Calculated properties

| Compound | Symmetry | Theory | Density of states within about 0.2 eV of the Fermi energy [states/eV per atom] |
|---|---|---|---|
| CoIr2MoSi3Ti2 | Amm2 | PBEsol | 0.735 |